Computed values

| Formula | Case | Theory | Remark | Result |
|---|---|---|---|---|
| H-terminated Si(100)-(2×1), one H per surface dimer atom | reaction RuCp2 → Ru(C5H5)* + C5H5* (with further changes of bonds, opening one of the surface's Si-Si bonds; RuCp2 = bis(cyclopentadienyl)ruthenium), 1.18 nm² cell | r2SCAN+rVV10 | this method missed its lab check on barriers; a higher saddle may lie on the way; other bonds change too; the saddle covers only part of the step | activation energy from the adsorbed state 2.46 eV; transition-state level, with the zero of energy at the separated reactants 1.90 eV |
| α-cristobalite SiO2(101) with 4.9 single silanols per nm² | reaction O-H* + SiMe3(OEt) → O-SiMe2(OEt)* + CH4 (first ligand exchange), 1.63 nm² cell | ωB97M-V//r2SCAN+rVV10 with a CCSD(T) cluster correction | r2SCAN+rVV10 missed its lab check on barriers | activation barrier relative to the adsorbed state 2.16 eV; ΔE‡ measured from the infinitely separated reactants 1.29 eV; reverse reaction barrier relative to the adsorbed product state 3.50 eV; overall barrier height, largest energy difference between any state and a later, higher one, counting desorption 2.16 eV |